DFT results

Calculations on Pd2AgGa (space group I4/mmm, No. 139) with HSE03+SOC yield an electronic density of states near the Fermi level (within about 0.2 eV) of 0.216 states/eV per atom and an average Fermi velocity of 11.56 10⁵ m/s.